hybrid DFT (HSE06) gives K₂TlCrCl₈ (P2/m) a maximum absolute local magnetic moment on Cr (atomic-sphere integration) of 2.74 μB.
DFT (r2SCAN) predicts that double perovskite Sr₂GdSbO₆ has a number of electrons in occupied 5p states per Sb atom of 1.1, a DOS-weighted average of E − E_VBM over occupied Sb 5p states of -3.95 eV, a number of electrons in occupied 2p states per O atom of 5.1 and a DOS-weighted average of E − E_VBM over occupied O 2p states of -1.61 eV.
DFT (r2SCAN) gives BaNiAs (P6₃/mmc) a site-resolved magnetic moment (Ni) of 0.15 μB.
hybrid DFT (HSE06) predicts that Pd₂SnO₆ (C2/m) has a computed Eg of 2.85 eV.
DFT (r2SCAN) gives V₆Mo₅Sb (Immm) an interband ε2 at 0.5 eV of 92, an interband ε2 at 0.75 eV of 76, an interband ε2 at 1 eV of 61, an interband ε2 at 1.25 eV of 49, an interband ε2 at 1.5 eV of 42 and an interband ε2 at 2 eV of 30.
DFT (r2SCAN) gives Ta₆RuRh₅ (Immm) a number of electrons in occupied 5d states per Ta atom of 3.9, an occupied Ta 5d band centre relative to EF of -2.70 eV, a number of electrons in occupied 4d states per Ru atom of 7.3, an occupied Ru 4d band centre relative to EF of -2.78 eV, a number of electrons in occupied 4d states per Rh atom of 8.2 and an occupied Rh 4d band centre relative to EF of -3.17 eV.
DFT (r2SCAN) predicts that Hf₃Cu₄Ga₂ (C2/m) has a 5d-projected local density of states at the Fermi level per eV per hafnium atom of 1.01, a 3d-projected local density of states at the Fermi level per eV per copper atom of 0.15, a 4s-projected local density of states at the Fermi level per eV per gallium atom of 0.010 and a 4p-projected local density of states at the Fermi level per eV per gallium atom of 0.28.
r²SCAN+rVV10 predicts that La₄P₂Te (R-3m) has a volume of 31.9 Å³ per atom.